First-principles data

Task: estimate the r2SCAN on HSE06 geometries result for the (V(In)–Hf(In)) defect complex in GaInO4Zn in P2/m, #10 (Ga and Zn ordered in rows, charge -1, spin 1/2, on the In site with 6 O at a mean 2.19 Å and the In site with 6 O at a mean 2.19 Å, about C1 symmetry, nucleus: Hf with 6 O at 1.96 to 2.25 Å, part of the defect, 5.24 Å from the atom with the most spin).
Answer: net spin within the atom's Voronoi cell 0.000 electrons

Task: estimate the DFT-HSE06 result for CaCo2Si2 in I4/mmm, #139 (r2SCAN-optimized geometry).
Answer: a-axis ρ₀λ figure of merit in the constant-mean-free-path approximation 19.7 ×10⁻¹⁶ Ω m², ρ₀λ product along c (constant mean free path approximation) 12.4 ×10⁻¹⁶ Ω m² and ρλ (constant λ, from direction-averaged σ) 16.5 ×10⁻¹⁶ Ω m²

Q: What does rev-vdW-DF2//r2SCAN+rVV10 give for atomic F adsorbed on α-quartz SiO2(10-10) with 7.6 vicinal silanols per nm² (adsorbate loading of 0.76 per nm²) (remark: the same calculation in r2SCAN+rVV10 missed its lab check)?
A: The adsorption energy, negative when adsorption is favourable is -1.25 eV and the energy of adsorption from half an isolated F2 molecule is -0.07 eV.

Task: estimate the r2SCAN+rVV10 result for one CH4 molecule in OSG network (SiCOH) of composition Si27C18O45H54 with 1.5 silicon atoms per CH3 group (at the transition state in the bottleneck of one cell, centered 1.69 Å from the nearest atom of the unperturbed glass, shortest contact H···H 2.03 Å) (remark: the glass is a bond-switching model).
Answer: highest harmonic frequency of the guest (host atoms fixed) 3200 cm⁻¹, 2nd highest harmonic frequency from the guest-only partial Hessian 3150 cm⁻¹, 3rd highest harmonic frequency from the guest-only partial Hessian 3130 cm⁻¹, 4th highest harmonic normal-mode frequency of the gas species with the glass network fixed 3030 cm⁻¹, 5th highest harmonic normal-mode frequency of the gas species with the glass network fixed 1550 cm⁻¹ and 6th highest harmonic normal-mode frequency of the gas species with the glass network fixed 1550 cm⁻¹

Q: What does RPBE//rev-vdW-DF2 give for the reaction RhCp(CO)2* → Rh(cyclo[CCHCHCHCH])(CO)2* + H* on Rh(111) precovered with 10.2 O per nm² (1.57 nm² cell) (remark: the reactant is unbound in this method, so this means little)?
A: The intrinsic activation energy of the surface step, from the adsorbed reactant is 2.01 eV.

Q: What does DFT-PBEsol give for the aluminum–vacancy pair moving on the gallium sublattice in α-GaN (path: the lowest for long-range travel within one plane, charge -3) (remark: not checked against measurements)?
A: The migration barrier Em is 2.04 eV.

Task: estimate the scalar-relativistic r2SCAN result for the C + Cs system (two neutral atoms in free space) (lowest-lying state found, rV(r)/(Z_1Z_2) in atomic units) (remark: not checked against measurements).
Answer: screening function at an interatomic distance of 0.45 Å 0.0895, screening function at an interatomic distance of 0.5 Å 0.0743, screening function at an interatomic distance of 0.6 Å 0.0515, screening function at an interatomic distance of 0.7 Å 0.0367, screening function at an interatomic distance of 0.8 Å 0.0270 and screening function at an interatomic distance of 0.9 Å 0.0201

Q: What does HSE06 on r2SCAN geometries give for a Zn atom (bonded to 4 O at 1.91 to 2.08 Å) in amorphous In-Ga-Zn-O (In:Ga:Zn = 2:1:1) (defect-free, melt-quenched sample 1) (remark: such values missed their lab check; a learned potential made the glass; the sign means little, as η is near 1)?
A: The ⁶⁷Zn quadrupolar coupling constant C_Q is -22.5 MHz.

Q: What does DFT-PBEsol give for B substituting for Si at the coincidence interface of Si-terminated CoSi2(111) with β-Si3N4(0001) (one solute atom per 0.49 nm², matched at 4:1 surface cells, rotated by 0°, Si3N4 strained by -1.2% and -1.2%) (remark: not checked against measurements; an idealized interface, with no sites tried inside the Si3N4)?
A: The segregation energy at the most stable site, relative to a substitutional site in bulk CoSi2 (negative = favorable segregation) is -0.96 eV.

Task: estimate the rev-vdW-DF2 result for SiHF on Si-terminated Mo3Si(110) (remark: some starts fell apart, so it may be short-lived).
Answer: Bader charge on the adsorbate (net) -0.24 e, Δφ on adsorption at 1.35 nm² per adsorbate 0.20 eV and highest harmonic vibrational frequency of the adsorbate 1557 cm⁻¹

Task: estimate the r2SCAN + Landauer transport result for the bcc Mo(110) / Lu-terminated CrB-type LuSi(010) junction (listed from the bottom up, matched at 9:4 surface cells, strained by up to 1.5%, each crystal's close-packed rows turned from the last one's by 19°) (remark: this method missed its lab check on sharp joins of pure metals; an idealized interface).
Answer: specific resistance 4.34 fΩ m², mean electron reflection probability for incidence from the lower Mo 86.5 %, average reflection probability of electrons arriving from the overlying LuSi 49.4 % and Landauer–Büttiker conductance per unit area 0.1568 ×10¹⁵ S/m²

Task: estimate the rev-vdW-DF2 result for the reaction CHOH* → HCO* + H* on Si-terminated IrSi(011) (axes b < a < c) (remark: not checked against measurements).
Answer: reaction energy with each species adsorbed separately -0.71 eV

Task: estimate the harmonic transition-state theory on r2SCAN+rVV10//rev-vdW-DF2 result for the surface reaction HCOOH_ads → CHOH_ads + O_ads on Mo(110) with 10.7 × 10¹⁴ cm⁻² of preadsorbed F (supercell area of 1.12 nm²) (remark: the same calculation in rev-vdW-DF2 missed its lab check on clean surfaces' barriers; the layer rearranges into a higher form than its reference, and a lower one may exist; the layer has a lower arrangement that the search missed; the barrier may be far too high, as the top wasn't joined to the reactant; no saddle, as the path falls straight to the products).
Answer: log10 of the forward rate constant in s⁻¹ at 200 °C 7.2, log10 of the forward rate constant in s⁻¹ at 300 °C 8.2, log10 of the forward rate constant in s⁻¹ at 400 °C 8.9 and log10(k_rev/s⁻¹) at 300 °C, per site at unit coverages -2.4

Q: What does transition-state theory on r2SCAN+rVV10 give for tricarbonyl(1,3-cyclohexadiene)ruthenium adsorbed on clean Cu(111) surface (surface cell area 0.88 nm², p = 10 Pa) (remark: a lower, reacted state exists)?
A: The log10(equilibrium coverage) of the molecularly adsorbed species at 250 °C, as a fraction of sites and with reactions neglected is -3.6.

Q: What does DFT-r2SCAN give for polar orthorhombic (Pca21) Hf0.5Zr0.5O2 with Al on 6.25% of the cation sites and compensating vacancies on 1.56% of the O sites ((001) film at -3% biaxial strain, one quasi-random Hf15Zr15Al2O63 cell) (remark: not checked against measurements)?
A: The unit-cell edge length a is 5.103 Å, the b is 4.879 Å and the c-axis lattice parameter is 5.159 Å.

Q: What does DFT-PBEsol give for K in Cmcm (axes a < b < c) (remark: in the main functional it relaxed into a higher symmetry)?
A: The lattice parameter along the a axis is 4.653 Å, the lattice constant b is 8.057 Å and the c-axis lattice parameter is 15.186 Å.

Q: What does harmonic transition-state theory on rev-vdW-DF2 give for the reaction PF* → F* + P* on Al/Ir-terminated IrAl(110) (remark: this method missed its lab check on barriers; the saddle has no imaginary mode on a rigid slab; the saddle is mainly another motion than the bond's breaking)?
A: The log10(k_rev/s⁻¹) at 300 °C, per site at unit coverages is 11.1.

Task: estimate the HSE06 ΔSCF on r2SCAN geometries result for a Ga atom (with a share of the trapped electrons; neighbours O at 1.90, 1.90 and 1.95 Å; nearest metal In at 2.60 Å; 2.38 Å from the defect) at interstitial H (charge -1; as a hydroxyl; nearest metals Ga at 2.4 Å, In at 2.5 Å, Ga at 2.8 Å, Ga at 2.9 Å and In at 3.0 Å) in amorphous In-Ga-Zn-O (In:Ga:Zn = 1:2:1) (remark: not checked against measurements; a learned potential made the glass; it may ionize in a larger cell; metals trap two of the electrons, and in HSE06 such forms are almost never as stable as charge +1; includes a lasting rearrangement of the glass; without the cell's charged background, about 0.2 eV higher per unit of positive charge).
Answer: ΔBE(Ga 2p) relative to the Ga mean in the defect-free film -1.01 eV

Task: estimate the rev-vdW-DF2//r2SCAN+rVV10 result for the ligand transfer F* + Al(CH3)3 → CH3* + AlF(CH3)2, which hands CH3 to a top Sn atom (originally bonded to 6 F) on SnF4(001) (1.65 nm² cell) (remark: r2SCAN+rVV10 missed its lab check on barriers; a higher saddle may lie on the way; a lower path may exist; its electronic state is in doubt).
Answer: Ea from the adsorbed state 0.44 eV

Task: estimate the ωB97M-V//r2SCAN+rVV10 with a CCSD(T) cluster correction result for the reaction O-H* + O-AlCl2* → (O)2AlCl* + HCl (later ligand exchange; following O-H* + AlCl3 → O-AlCl2* + HCl; the grafted Al is bonded to one O and one OH of the surface) on Si(100)-(2×1) with OH-Si-Si-H dimers, all oriented the same way along the row (1.18 nm² supercell) (remark: not checked against measurements).
Answer: reaction energy with products at infinite separation 1.53 eV, pre-desorption reaction energy (to adsorbed products) 1.05 eV and desorption energy of the gaseous product 0.49 eV

Q: What does B3LYP-D4/C-PCM with no outer waters give for [In(C2H4NO2)(H2O)4]2+ (solvent: water) (octahedral, singlet, ligand bound by 1 amine N and 1 carboxyl O; ligand, in any protonation state: glycinate)?
A: The indium–carboxyl oxygen bond length is 2.143 Å, the r(In–N_amine) is 2.230 Å, the shortest indium–water bond length is 2.208 Å and the length of the longest indium–water bond is 2.238 Å.

Task: estimate the DFT-HSE06 result for rhombohedral Ni3Se2 in R32, #155 (r2SCAN-optimized geometry).
Answer: G/A (ballistic) across (0001) 0.418 ×10¹⁵ S/m², G/A (ballistic) across (10-10) 0.466 ×10¹⁵ S/m², G/A (ballistic) across (11-20) 0.462 ×10¹⁵ S/m² and G/A (ballistic) across (10-11) 0.469 ×10¹⁵ S/m²

Task: estimate the DFT-HSE06 result for the (V(Al)–Be(Al)) defect complex in w-AlN (at the energy minimum of the migration path) (remark: the pair may not be bound; a rival form or path lies close; not checked against measurements).
Answer: algebraically smallest eigenvalue of Pij, the elastic dipole tensor, in the -4 charge state with EF at the valence-band edge (positive if the crystal expands) -22.1 eV, intermediate principal component of the defect elastic dipole in charge state -4, Fermi energy at the valence-band maximum, positive for a defect that expands the host 22.8 eV and largest principal value of the elastic dipole tensor in charge state -4 with the Fermi level at the VBM (positive for lattice expansion) 23.7 eV

Task: estimate the DFT-HSE06 result for B(i) in 4H-CSi (4H polytype, charge +2, spin 1/2, about C3v symmetry, nucleus: C with 1 B at 1.67 Å and 4 Si at 1.94 to 2.02 Å, 1.67 Å from the atom with the most spin, mean of 3 alike).
Answer: principal ¹³C hyperfine coupling constant of smallest magnitude -1.76 MHz, principal ¹³C hyperfine coupling constant of intermediate magnitude -2.08 MHz, A(¹³C) principal value (largest in magnitude) 11.7 MHz and core-polarization correction to the ¹³C Fermi-contact hyperfine coupling -3.22 MHz